DFT results

Task: estimate the DD-r²SCANH result for ScGaAl$_{2}$N$_{4}$ (Pmm2).
Answer: calculated bandgap 4.42 eV